Task: estimate the r2SCAN+rVV10 result for polar o-HfO2 with 12.5% of the cations replaced by Pr and 3.12% of the O sites left vacant as compensation (stress-free, one quasi-random Hf28Pr4O62 cell, uniform polarization reversal with oxygen crossing the cation planes, through Pbcm) (remark: the polar phase is strongly distorted; includes an atom's hop to another site; 4f levels left out).
Answer: volume per cation site (at the transition state) 33.90 Å³ and computed band gap (at the transition state) 3.62 eV

Q: What does r2SCAN+rVV10 give for B/Y co-substituted wurtzite AlN with cation-site fractions of 8.33% B and 8.33% Y (stress-free, one quasi-random Al40B4Y4N48 cell, lowest unconstrained path found for polarization reversal in 48 formula units)?
A: The volume per cation site (at the transition state) is 21.38 Å³, the c/a ratio (at the transition state) is 1.601 and the computed band gap (at the transition state) is 3.33 eV.

Q: What does r2SCAN+rVV10 give for non-polar orthorhombic (Pbcn) ZrO2 with N on 3.12% of the anion sites and Cl on 3.12% of the anion sites (stress-free, Zr32O60N2Cl2 cell)?
A: The volume per cation site is 37.38 Å³.

Q: What does r2SCAN+rVV10 give for antipolar orthorhombic Pbca ZrO2 (clamped to the polar phase's (011) plane at -1% biaxial strain, in its own lowest orientation)?
A: The volume per cation site is 33.36 Å³ and the mean in-plane stress (positive if tensile) is -3.2 GPa.